DFT results

Within rev-vdW-DF2, AlH(CH3)2Cl adsorbed on Al/Ru-terminated RuAl(110) (remark: some starts fell apart, so it may be short-lived) is found to have a shortest adsorbate-to-substrate Al–Ru bond distance of 2.61 angstrom, a minimum Al(ads)-Al(surf) bond distance of 2.73 angstrom, a shortest adsorbate-to-substrate C–Ru bond distance of 2.50 angstrom, a shortest adsorbate-to-substrate Cl–Ru bond distance of 2.57 angstrom, a shortest adsorbate-to-substrate Cl–Al bond distance of 2.58 angstrom and a shortest adsorbate-to-substrate H–Ru bond distance of 1.77 angstrom.